DFT results

| Compound | Space group | Functional | Average volume per atom [Å^3/atom] |
|---|---|---|---|
| Ca2C | Fm-3m | PET-OMat-S (machine-learned potential) | 20.5 |